Computed values

r²SCAN run on Zr3N2 (space group R-3c, #167), (0001)-oriented surface, 5.2 Å slab finished: work function φ = 4.55 eV
r2SCAN+SOC run on LaScPd2Ga2 (space group P-3m1, #164), (10-10)-oriented surface, 3.8 Å slab finished: work function φ = 4.15 eV
r²SCAN run on Ca2In (space group Pnma, #62), (010)-oriented surface, 8.0 Å slab finished: work function φ = 3.25 eV
r2SCAN+D3(BJ)-ATM run on RhPt2Bi4 (space group C2/m, #12), (001)-oriented surface, 18.2 Å slab finished: work function φ = 4.26 eV
GGA-PBEsol run on Pt2AuAg8 (space group C2/m), (001) surface, 18.3 Å film finished: work function φ = 4.59 eV
r²SCAN run on ScPd2Sn, film with its surfaces parallel to the (10-10) planes, ca. 12 Å thick, in the ordered crystal's own setting finished: work function φ = 3.79 eV
LDA+SOC run on HfFe2Ge (space group Fm-3m, #225), (110)-oriented surface, 4.2 Å slab (remark: doubtful) finished: work function φ = 4.23 eV
r2SCAN+rVV10 run on alpha-Sr2VO4 (space group I4/mmm, #139), (100)-oriented surface, 3.8 Å slab finished: work function φ = 1.87 eV